Q: What does BEEF-vdW give for Ru2Ir2Co (R3m)?
A: The total magnetic moment per atom is 0.3 Bohr magnetons per atom.

Task: estimate the r2SCAN meta-GGA result for Y6Co4AgAu (No. 139).
Answer: total magnetic moment per atom 0.3 Bohr magnetons per atom

Task: estimate the r2SCAN meta-GGA result for MoTlOCl4 (No. 5) (under uniaxial strain of +1% in the [001] direction).
Answer: total magnetic moment per atom 0.1 Bohr magnetons per atom

Q: What does HSE12s give for Fe13Ge3 (No. 221) (under uniaxial strain of +3% in the [111] direction)?
A: The total magnetic moment per atom is 2.4 Bohr magnetons per atom.

Q: What does r2SCAN meta-GGA give for Co5GaAs (P4/mmm)?
A: The total magnetic moment per atom is 0.8 Bohr magnetons per atom.

Task: estimate the DFT-LDA result for Mn3Pt (No. 115) (+4.5% (100) biaxial strain).
Answer: total magnetic moment per atom 0.0 Bohr magnetons per atom

Q: What does LAK give for TiMoReS6 (P3m1) (on the lattice of TiMoReSe6) (remark: doubtful)?
A: The total magnetic moment per atom is 0.1 Bohr magnetons per atom.

Task: estimate the rVV10 result for V5MoFe4 (No. 123) (remark: doubtful).
Answer: total magnetic moment per atom 0.3 Bohr magnetons per atom

Q: What does DFT (PBEsol) give for Cr2As (Fm-3m) (remark: not the ground state)?
A: The total magnetic moment per atom is 1.3 Bohr magnetons per atom.

Q: What does LDA (VWN) give for NbMnRuGa (No. 216) (-4.5% (001) biaxial strain)?
A: The total magnetic moment per atom is 0.2 Bohr magnetons per atom.

Task: estimate the HLE17 result for Cu2RhCo4Ni (No. 123) (in the unit cell of Ir2RhCo4Ni).
Answer: total magnetic moment per atom 1.0 Bohr magnetons per atom

Q: What does HSE06 hybrid DFT give for chromium(II) pyrophosphate (Cr2P2O7) (No. 14) (in the unit cell of Co2P2O7)?
A: The total magnetic moment per atom is 0.7 Bohr magnetons per atom.

Q: What does HSE06 hybrid DFT give for W5Co (No. 65) (-2.25% axial strain along [100] at fixed cross-section)?
A: The total magnetic moment per atom is 0.4 Bohr magnetons per atom.

Task: estimate the PBEsol+SOC result for MgRuCo2C (P4/mmm).
Answer: total magnetic moment per atom 0.4 Bohr magnetons per atom

Q: What does r2SCAN meta-GGA give for La2NiO4 (No. 139)?
A: The total magnetic moment per atom is 0.0 Bohr magnetons per atom.

Q: What does DFT (PBEsol) give for CoRh2Pd2 (No. 139) (in the unit cell of CoPt2Pd2)?
A: The total magnetic moment per atom is 0.6 Bohr magnetons per atom.

Task: estimate the r2SCAN meta-GGA result for TiW2CrN4 (No. 156) (P3m1-type order, 4% pairs of dissimilar atoms).
Answer: total magnetic moment per atom 0.4 Bohr magnetons per atom

Q: What does r2SCAN meta-GGA give for K5CoSeO2 (P4/mmm)?
A: The total magnetic moment per atom is 0.2 Bohr magnetons per atom.

Q: What does r2SCAN meta-GGA give for Ti2Co3Mg2 (No. 160) (in the unit cell of Ti2Co3Al2)?
A: The total magnetic moment per atom is 0.5 Bohr magnetons per atom.

Q: What does HSE06 hybrid DFT give for MnFe3Ni8 (No. 69) (under +4.5% shear between [001] and [010])?
A: The total magnetic moment per atom is 1.6 Bohr magnetons per atom.

Task: estimate the rMGGAC result for KVSe2O8 (No. 12).
Answer: total magnetic moment per atom 0.2 Bohr magnetons per atom

Q: What does DFT (PBEsol) give for LaTi2BiO6 (I4mm) (remark: doubtful: two programs disagree under PBEsol)?
A: The total magnetic moment per atom is 0.1 Bohr magnetons per atom.

Task: estimate the AM05+SOC result for Cs2NaMnH6 (P-3m1).
Answer: total magnetic moment per atom 0.2 Bohr magnetons per atom

Q: What does optB88-vdW give for BaTi2AlO6 (Cm) (+2% uniaxial strain along [001])?
A: The total magnetic moment per atom is 0.1 Bohr magnetons per atom.